When monoclinic RbGd(SeO4)2 [C2/m] is calculated with r2SCAN, the closest Se–O contact distance is 1.61 angstrom, the closest Gd–O contact distance is 2.26 angstrom and the closest Rb–O contact distance is 3.02 angstrom.

We ran r2SCAN on monoclinic Zr2CoSn2 [C2/m] and found that its closest Co–Sn contact distance is 2.52 angstrom and its closest Zr–Co contact distance is 2.75 angstrom.

We ran r2SCAN on orthorhombic MgFe6Ga6 [Immm] and found that its NN Fe–Fe separation is 2.49 angstrom, its closest Fe–Ga contact distance is 2.54 angstrom and its closest Mg–Ga contact distance is 2.66 angstrom.

We ran r2SCAN on monoclinic Na5PuS5 [C2/m] and found that its closest Pu–S contact distance is 2.59 angstrom and its closest Na–S contact distance is 2.68 angstrom.

We ran r2SCAN+rVV10 on tetragonal KRhP [P4/nmm] and found that its closest Rh–P contact distance is 2.33 angstrom and its closest K–P contact distance is 3.29 angstrom.

We ran r2SCAN+rVV10 on orthorhombic barium hypophosphite [Ccce] and found that its closest H–P contact distance is 1.41 angstrom, its closest P–O contact distance is 1.52 angstrom and its closest Ba–O contact distance is 2.77 angstrom.

When tetragonal Ti3Ir2Pd [P4/mmm] is calculated with r2SCAN, the closest Ti–Ir contact distance is 2.66 angstrom and the closest Ti–Pd contact distance is 2.80 angstrom.

We ran r2SCAN on orthorhombic Mo12PtGe3 [Pmmm] and found that its NN Mo–Mo separation is 2.42 angstrom, its closest Mo–Ge contact distance is 2.76 angstrom and its closest Mo–Pt contact distance is 2.78 angstrom.

When orthorhombic Hf3CP [Cmcm] is calculated with r2SCAN, the closest Hf–C contact distance is 2.25 angstrom and the closest Hf–P contact distance is 2.61 angstrom.

We ran r2SCAN on rhombohedral MgPo(BO3)2 [R-3] and found that its closest B–O contact distance is 1.38 angstrom, its closest Mg–O contact distance is 2.10 angstrom and its closest Po–O contact distance is 2.27 angstrom.

When monoclinic ZnFe2F6 [P21/c] is calculated with r2SCAN+U, the closest Fe–F contact distance is 2.00 angstrom and the closest Zn–F contact distance is 2.01 angstrom.

When monoclinic Ag7TeSe3 [Cm] is calculated with r2SCAN, the closest Ag–Se contact distance is 2.69 angstrom and the closest Ag–Te contact distance is 2.81 angstrom.

When AgZnPO4 [P21] is calculated with r2SCAN, the closest P–O contact distance is 1.54 angstrom, the closest Zn–O contact distance is 1.93 angstrom and the closest Ag–O contact distance is 2.34 angstrom.

When monoclinic MnSb2O6Te [C2/c] is calculated with r2SCAN+U, the closest O–Te contact distance is 1.89 angstrom, the closest Sb–O contact distance is 2.01 angstrom and the closest Mn–O contact distance is 2.05 angstrom.

When orthorhombic Nb12RuAl3 [Pmmm] is calculated with r2SCAN, the NN Nb–Nb separation is 2.47 angstrom, the closest Nb–Ru contact distance is 2.85 angstrom and the closest Nb–Al contact distance is 2.87 angstrom.

When C9H4ClNO4 [P21/c] is calculated with r2SCAN+rVV10, the closest C–H contact distance is 1.08 angstrom, the closest C–O contact distance is 1.21 angstrom, the closest O–N contact distance is 1.22 angstrom, the NN C–C separation is 1.36 angstrom and the closest C–Cl contact distance is 1.71 angstrom.